Computed values

Crystal & Symmetry & lab value & Method & Result \\
\hline
Pt$_{9}$Ti$_{2}$Sc & P4/mmm, #123 & - & DFT-r2SCAN & shear modulus 112 GPa; Young's modulus 292 GPa; Poisson ratio 0.30; density 17.2 g/cm³; hydrostatic bulk modulus 244 GPa; universal anisotropy index 0.37 \\
Sn$_{3}$Ru$_{2}$NiMg$_{3}$ & P$\bar{6}$2m, #189 & - & DFT-r2SCAN & computed band gap with spin-orbit coupling 0.00 eV \\
Mg3RhIn & Cmcm & - & DFT-r2SCAN & absorption of a small sphere in water (400 to 700 nm) 16 μm²/μm³; absorption of a small sphere in water (700 to 1350 nm) 5.0 μm²/μm³ \\
SnCuNb$_{2}$ & P4/mmm, #123 & - & DFT-r2SCAN & reflectance (450 nm) 50 %; reflectance (550 nm) 50 %; reflectance (633 nm) 51 %; reflectance (650 nm) 52 % \\
Ni & P63/mmc & Ni (Fm-3m): plasma energy = 4.9 eV & DFT-r2SCAN & unscreened plasma energy of free electrons 6.79 eV; least unscreened plasma energy over polarisations 6.24 eV; plasmonic quality −ε1/ε2 at 633 nm 0.62; sunlight absorbed by an opaque piece 26 %; daylight through a 10 nm film 18 %; width of hyperbolic range 0.00 eV \\
Zn$_{3}$AgPd & P2$_{1}$/m, #11 & - & DFT-r2SCAN & mean Bader basin volume (Pd) 17.8 Å³; mean Bader basin volume (Ag) 16.9 Å³; mean Bader basin volume (Zn) 12.6 Å³ \\
PuCaLi$_{2}$O$_{6}$ & R$\bar{3}$, #148 & - & r2SCAN+SOC & valence spin splitting 0.00 meV; valence spin splitting coefficient α 0.00 eV Å; conduction spin splitting 0.00 meV; conduction spin splitting coefficient α 0.00 eV Å \\
C12H14CuF3O2 & P-1 & - & r2SCAN+rVV10 & volume 9 Å³/atom \\